Simulation summary

Hf₃ZrO₈ (space group Amm2), biaxial ε_∥ = +0.8%, (001) plane
functional: PBE
a: 3.627 Å
b-axis lattice constant: 7.250 Å
c: 10.45 Å
crystal density: 9.121 g/cm^3
average nearest-neighbor distance ⟨d_NN⟩: 2.074 Å
minimum first-shell coordination distance d_min of O: 2.069 Å

α-ZnAl₂S₄
functional: PBE
computed band gap: 2.5 eV
measured: band gap = 3.42 eV (spinel)